Task: estimate the r2SCAN meta-GGA result for an In atom (bonded to 6 O; 3.43 Å from the defect) at an O vacancy (charge +2; the missing O was bonded to 1 In, 1 Ga and 2 Zn; nearest metals Zn at 2.1 Å, Zn at 2.2 Å, Ga at 2.2 Å, In at 2.3 Å and Ga at 2.9 Å) in melt-quenched amorphous InGaZnO<sub>4</sub> (quench rate 3 K/ps) (remark: such values missed their lab check, which had only other elements; a learned potential made the glass).
Answer: C_Q (e²qQ/h) of ¹¹⁵In -152 MHz and quadrupolar asymmetry parameter η<sub>Q</sub> 0.27